Q: What does harmonic transition-state theory on RPBE//rev-vdW-DF2 give for the surface reaction CHCCCHO_ads → CHCCCH_ads + O_ads on single-crystal Ir(100)?
A: The log10 of the rate constant of the forward reaction in s⁻¹ at 200 °C is 2.0, the log10 of the rate constant of the forward reaction in s⁻¹ at 300 °C is 3.9, the log10 of the rate constant of the forward reaction in s⁻¹ at 400 °C is 5.3 and the log10 kb (s⁻¹ per site, unit coverages) at 300 °C is -0.5.

Q: What does harmonic transition-state theory on RPBE//rev-vdW-DF2 give for the elementary step AlCl₃F* → AlCl₂F* + Cl* on D0₂₃-type ZrAl₃(110) with Al termination (remark: no saddle, as the path falls straight to the products)?
A: The log10 of the rate constant of the forward reaction in s⁻¹ at 200 °C is 13.0, the log10 of the rate constant of the forward reaction in s⁻¹ at 300 °C is 13.1, the log10 of the rate constant of the forward reaction in s⁻¹ at 400 °C is 13.1 and the log10 kb (s⁻¹ per site, unit coverages) at 300 °C is 7.4.